| Crystal | Space group | Case | Method | Remark | Result |
|---|---|---|---|---|---|
| Pt on Pd's site in amorphous Pd78Cu6Si16 | - | mean over sites | DFT-r2SCAN | a learned potential made the glass | net Bader charge of Pt -0.69 e; Bader atomic volume of Pt 18.4 Å³; magnetic moment of Pt 0.0 μ_B; distance between Pt and the closest atom 2.38 Å |
| nickel monoaluminide | #221 | platinum diffusing by the vacancy mechanism, Ni-site substitutional–vacancy pair, vacancy also on the Ni site | DFT-r2SCAN | - | net atomic charge of Pt from Bader analysis, lowest-energy state -3.34 e; local magnetic moment on Pt in the most stable configuration 0.0 μ_B; defect relaxation volume in the ground state 3.2 Å³; shortest Pt-Al distance in the lowest-energy state 2.55 Å; shortest Pt-Ni distance in the lowest-energy state 2.84 Å |